Simulation summary

When orthorhombic K<sub>2</sub>CdZnP<sub>2</sub> (Pmm2, no. 25) is calculated with r²SCAN+rVV10, the rigidity modulus is 25 GPa and the elastic modulus is 62 GPa.

When rhombohedral Y<sub>2</sub>Mo<sub>3</sub>O<sub>12</sub> (R-3c, no. 167) is calculated with r2SCAN, the rigidity modulus is 15 GPa and the elastic modulus is 39 GPa.

When hexagonal TiRe<sub>4</sub>N<sub>3</sub> (P6<sub>3</sub>/mmc, no. 194) is calculated with r2SCAN, the rigidity modulus is 229 GPa and the elastic modulus is 575 GPa.

We ran r2SCAN on hexagonal ZrTi (P-6m2, no. 187) and found that its rigidity modulus is 42 GPa and its elastic modulus is 111 GPa.

We ran r2SCAN on monoclinic Ba<sub>2</sub>InNpS<sub>6</sub> (P2<sub>1</sub>/c, no. 14) and found that its rigidity modulus is 24 GPa and its elastic modulus is 63 GPa.

We ran r2SCAN on SrHoNiH5 (P21/c) and found that its rigidity modulus is 21 GPa and its elastic modulus is 56 GPa.

We ran r2SCAN on GePO3N (P1) and found that its rigidity modulus is 33 GPa and its elastic modulus is 77 GPa.

We ran r²SCAN+rVV10 on rhombohedral Pt<sub>2</sub>SiS<sub>6</sub> (R-3, no. 148) and found that its rigidity modulus is 33 GPa and its elastic modulus is 80 GPa.

When triclinic Cs<sub>4</sub>Al<sub>2</sub>O<sub>4</sub>(O<sub>2</sub>) (P-1, no. 2) is calculated with r2SCAN, the rigidity modulus is 12 GPa and the elastic modulus is 33 GPa.

We ran r²SCAN+rVV10 on Zn2BeTe2Se (Cmc21) and found that its rigidity modulus is 32 GPa and its elastic modulus is 81 GPa.

When trigonal Ti<sub>4</sub>Si<sub>2</sub>N<sub>7</sub> (P-3m1, no. 164) is calculated with PBEsol, the rigidity modulus is 96 GPa and the elastic modulus is 225 GPa.

We ran r²SCAN+rVV10 on Si2TeS (P1) and found that its rigidity modulus is 17 GPa and its elastic modulus is 41 GPa.